{"compound": "LiSrVF6 (lithium strontium vanadium fluoride)", "space_group": "P-31c", "method": "r²SCAN+U", "volume [A^3/atom]": 13.6}
{"compound": "SrAl2SnSi", "space_group": "P3m1", "method": "r2SCAN meta-GGA", "volume [A^3/atom]": 25.3}
{"compound": "intermetallic Sr2RhPtAl4", "space_group": "Amm2", "method": "r2SCAN meta-GGA", "volume [A^3/atom]": 22.3}
{"compound": "La2Y3Rh2", "space_group": "C2/m", "method": "r2SCAN meta-GGA", "volume [A^3/atom]": 28.3}